Calculated properties

## S on Si's site with added H near the interface of pseudomorphic Si0.75Ge0.25 on Si(001), 3.4 Å into the Si from interface 1
HSE06 results
remark: one site in one model; not checked against measurements
passivation reaction energy (negative if exothermic) exchanging atoms with H2 molecules (Fermi level at mid-gap of Si0.75Ge0.25): -0.28 eV

## O vacancy with added 2 H near the interface of SiO2 on Si(001) (model 2), 0.8 Å into the Si from interface 1
r2SCAN results
remark: one site in one model; not checked against measurements
passivation reaction energy (negative if exothermic) exchanging atoms with H2 molecules (Fermi level at mid-gap of Si): 0.03 eV

## O vacancy decorated with 2 H atoms in the interfacial region of HfO2 on Si(001), 2.7 Å into the amorphous HfO2 from interface 1, the upper (001) face of Si against HfO2
HISS results
remark: one site in one model; a nearby site is lower; a lower state of another sort isn't counted; a lower structure may be missing; not checked against measurements
passivation reaction energy (negative if exothermic) exchanging atoms with H2 molecules (Fermi level at mid-gap of Si): -0.51 eV

## V_O carrying 2 extra H atoms near the interface of HfO2/SiO2 on a Si0.75Ge0.25(001) substrate strained to Si, 1.3 Å into the amorphous SiO2 from interface 1, the upper (001) face of Si0.75Ge0.25 against SiO2
HSE06 results
remark: one site in one model; not checked against measurements
passivation reaction energy (negative if exothermic) exchanging atoms with H2 molecules (Fermi level at mid-gap of Si0.75Ge0.25): -1.41 eV

## N on O's site with added H near the interface of amorphous Al2O3 on β-Ga2O3(-201), 1.1 Å into the β-Ga2O3 from interface 1
HSE06 results
remark: one site in one model; not checked against measurements
passivation reaction energy (negative if exothermic) exchanging atoms with H2 molecules (Fermi level at mid-gap of β-Ga2O3): -1.97 eV